Q: What does r2SCAN+rVV10 give for C substituting for Si at the coincidence interface of C54 TiSi2(001) with two sheets of graphene (substituting for Si 1.5 Å from the interface plane, one solute atom per 0.59 nm², matched at 1:4 surface cells, rotated by 0.1°, graphene strained by -2.8% and -3.4%, with a the shortest axis and c the longest) (remark: not checked against measurements; an idealized interface, with no sites tried inside the graphene; the solute relaxes over 1 Å off that site)?
A: The segregation energy from its most stable form, off the lattice sites beside an empty Si site, in bulk TiSi2 (negative if bound) is -1.32 eV.

Q: What does DFT-r2SCAN give for C substituting for Si at the coincidence interface of C54 TiSi2(001) with N-terminated TiN(111) (substituting for Si 1.9 Å from the interface plane, one solute atom per 1.38 nm², matched at 7:19 surface cells, rotated by 4.2°, TiN strained by -3.1% and -3.6%, with a the shortest axis and c the longest) (remark: not checked against measurements; an idealized interface, with no sites tried inside the TiN; the solute relaxes over 1 Å off that site)?
A: The segregation energy from its most stable form, off the lattice sites beside an empty Si site, in bulk TiSi2 (negative if bound) is -2.66 eV.